Task: estimate the PBEsol ΔSCF on r²SCAN+rVV10 geometries result for a surface Ti atom (bonded to 3 O, and to N of the adsorbate; 0.6 Å above the adsorbate-free surface's top heavy atom) beside intact adsorbed NH2 on TiN(111) with a mixed O/OH termination (O:OH = 2:1) filling all sites of the next N layer (adsorption density 1.08 nm⁻²) (remark: its lab check passed, but had no case like this; an idealized termination; at best metastable, as a reacted form is lower; a bond of the surface opens).
Answer: Ti 2p3/2 CLS relative to the substrate component 1.01 eV